Calculated properties

Q: What does DFT (PBEsol) give for Rb3TeF (Pm-3m, no. 221) ((001) biaxial strain, ε = +1%)?
A: The calculated energy gap is 2.08 eV.